crystal, symmetry, system, functional, result
monoclinic Al₇BN₈, Cm, "Ta-on-B substitution (TaB), atomically ordered alloy", HSE06, "closest tantalum–nitrogen distance, charge state +2 1.94 Å; Ta dopant offset from the lattice site at q = +2 0.15 Å; closest tantalum–nitrogen distance, charge state +1 1.98 Å; Ta dopant offset from the lattice site at q = +1 0.30 Å; closest tantalum–nitrogen distance, charge state 0 2.07 Å; Ta dopant offset from the lattice site at q = 0 0.37 Å"
monoclinic gallium aluminum nitride (GaAl₇N₈), Cm, "Ta at an interstitial site (Taᵢ), atomically ordered alloy", HSE06, "closest tantalum–nitrogen distance, charge state +5 1.96 Å; closest tantalum–nitrogen distance, charge state +3 2.07 Å; closest tantalum–nitrogen distance, charge state +2 2.18 Å; closest tantalum–nitrogen distance, charge state +1 2.19 Å; closest tantalum–nitrogen distance, charge state 0 2.02 Å; closest tantalum–nitrogen distance, charge state -1 2.06 Å"